First-principles data

formula & space group & functional & computed smallest direct gap [eV] \\
\hline
orthorhombic HfSn2GeO8 & Imm2 & DFT-HSE06 & 3.116 \\
trigonal CdMg2O3 & P3m1 & revPBE & 1.116 \\